Simulation summary

TiVN (Cmmm) was studied in mBEEF, where its average DOS within approximately ±0.4 eV of the Fermi level equals 0.711 states/eV per atom.